DFT results

the C_Si defect near the polar-face SiO2/4H-SiC interface (4H-SiC(000-1)/a-SiO2, C face, interface 2, 1.3 Å into a-SiO2, site coordinated by 4 O) was studied in HISS (remark: one site in one model; involves a charge that breaks a bond of the interface's own; the same calculation in HSE06 missed its lab check), where its effective correlation energy U (charge 0) equals 2.83 eV.